Simulation summary

r²SCAN+rVV10//rev-vdW-DF2 gives the reaction Al(CH3)3* → Al(CH3)2* + CH3* on Al/Ni-terminated NiAl(110) precovered with 2.4 acac per nm² (1.64 nm² cell, acac: acetylacetonate) (remark: the same calculation in rev-vdW-DF2 missed its lab check on clean surfaces' barriers; the clean surface's cell may differ in width) a ΔEa,app (covered − clean), with gas-phase reference states of 0.44 eV.

optB88-vdW//rev-vdW-DF2 gives the reaction Cu(iPr-amd)* → Cu(CH3CH(CH2)NC(CH3)NCH(CH3)CH3)* + H* on Al-terminated θ-CuAl2(001) precovered with 21.9 Cu per nm² (1.83 nm² cell, iPr-amd: N,N'-diisopropylacetamidinate) (remark: the same calculation in rev-vdW-DF2 missed its lab check on clean surfaces' barriers; the surface itself rearranges; counts from the reactant's rearranged layer; the top may be too high, as its layer is in a higher form than the reactant's; the layer is metastable; the clean surface was searched harder than the layer) a ΔEa,app (covered − clean), with gas-phase reference states of -0.20 eV.

r²SCAN+rVV10//rev-vdW-DF2 gives the reaction H2* → 2 H* on Mo(321) precovered with 16.2 Si per nm² (1.11 nm² cell) (remark: the same calculation in rev-vdW-DF2 missed its lab check on clean surfaces' barriers; it binds differently on the clean surface) a ΔEa,app (covered − clean), with gas-phase reference states of 1.10 eV.

RPBE//rev-vdW-DF2 gives the reaction OH* → H* + O* on Si-terminated tetragonal MoSi2(112) precovered with 14.5 O per nm² (1.24 nm² of surface per periodic cell) (remark: the layer has a lower arrangement that the search missed; the surface itself rearranges; counts from the reactant's rearranged layer; the top may be too high, as its layer is in a higher form than the reactant's; may include a further rebuilding of the surface) a ΔEa,app (covered − clean), with gas-phase reference states of 0.22 eV.

r²SCAN+rVV10//rev-vdW-DF2 predicts that the reaction RhCl(CO)2* + B* → Rh(CO)2* + BCl* on Rh(111) precovered with 23.8 B per nm² (1.01 nm² cell) (remark: the same calculation in rev-vdW-DF2 missed its lab check on clean surfaces' barriers; the layer has a lower arrangement that the search missed; the barrier may be too high, as the path starts above the reactants' lowest state; the surface itself rearranges; the layer rearranges into a lower form than its reference; the slab's lower magnetic state isn't used) has a ΔEa,app (covered − clean), with gas-phase reference states of 0.78 eV.

rev-vdW-DF2 predicts that the splitting of surface-bound CH3CH2OH into surface-bound CH2CH2OH and H on the ruthenium (0001) surface already carrying 1.9 ethylcyclopentadienyl ligands per square nanometer (1.59 nm² of surface per periodic cell) (remark: this method missed its lab check on clean surfaces' barriers; it binds differently on the clean surface; the clean surface's cell may differ in width) has a ΔEa,app (covered − clean), with gas-phase reference states of 0.49 eV.

r²SCAN+rVV10//rev-vdW-DF2 predicts that the reaction Ir(EtCp)(cod)* → Ir(EtCp)* + cod* on Ir(111) precovered with 7.4 O per nm² (1.61 nm² cell, cod: 1,5-cyclooctadiene) (remark: the same calculation in rev-vdW-DF2 missed its lab check on clean surfaces' barriers; DFT didn't follow the whole path; it binds differently on the clean surface; the clean surface's value is doubtful) has a ΔEa,app (covered − clean), with gas-phase reference states of 0.34 eV.

RPBE//rev-vdW-DF2 predicts that the reaction Al(CH3)2Cl* → Al(CH3)2* + Cl* on Al-terminated γ-TiAl(110) precovered with 8.8 Cl per nm² (1.37 nm² cell) (remark: the barrier may be far too high, as the path may not begin at the reactant's lowest pose; the surface itself rearranges; counts from the reactant's rearranged layer; the search may have missed a lower arrangement of the layer; may include a further rebuilding of the surface; the layer is metastable; getting through the layer probably has a higher barrier; it binds differently on the clean surface) has a ΔEa,app (covered − clean), with gas-phase reference states of 3.07 eV.

rev-vdW-DF2 predicts that bond scission in Co(CO)3(NO)* giving Co(CO)2(NO)* and CO* on the Si-terminated (111) facet of CoSi2 bearing 16.1 Si adatoms per nm² (1.12 nm² of surface per periodic cell) (remark: this method missed its lab check on clean surfaces' barriers; it binds differently on the clean surface; the clean surface's value is doubtful) has a ΔEa,app (covered − clean), with gas-phase reference states of 0.14 eV.

optB88-vdW//rev-vdW-DF2 gives the reaction Ti(cyclo[CCHCHCHCH])* → Ti* + cyclo[CCHCHCHCH]* on Si-terminated C54-TiSi2(111) precovered with 2.2 Ti(Cp) per nm² (1.82 nm² of surface per periodic cell) (remark: the same calculation in rev-vdW-DF2 missed its lab check on clean surfaces' barriers; only an estimate, as no saddle converged; the clean surface's cell may differ in width) a ΔEa,app (covered − clean), with gas-phase reference states of 0.48 eV.

RPBE//rev-vdW-DF2 gives the reaction Ni(CH2CHCH2)(Cp)* → Ni(CH2CHCH2)* + (Cp)* on Ni/Si-terminated NiSi(111) precovered with 13.0 Si per nm² (1.16 nm² of surface per periodic cell) (remark: the clean surface was searched harder than the layer; DFT didn't follow the whole path; it binds differently on the clean surface; the clean surface's value is doubtful) a ΔEa,app (covered − clean), with gas-phase reference states of 1.32 eV.

RPBE//rev-vdW-DF2 gives the reaction Co(EtCp)2* → Co(cyclo[C(CHCH3)CHCHCHCH])(EtCp)* + H* on Al/Co-terminated CoAl(110) precovered with 1.9 CH3CH(CH2)CH3 per nm² (1.6 nm² of surface per periodic cell) (remark: the program warned about an electronic state) a ΔEa,app (covered − clean), with gas-phase reference states of 0.77 eV.

rev-vdW-DF2 gives the reaction cyclo[CCCHCHCH]* → CHCHCCCH* on Co/Si-terminated CoSi(100) precovered with 16.2 Si per nm² (1.17 nm² of surface per periodic cell) (remark: this method missed its lab check on clean surfaces' barriers; the barrier may be far too high, as the path may not begin at the reactant's lowest pose; the surface itself rearranges; the layer rearranges into a lower form than its reference; the layer is metastable) a ΔEa,app (covered − clean), with gas-phase reference states of 0.44 eV.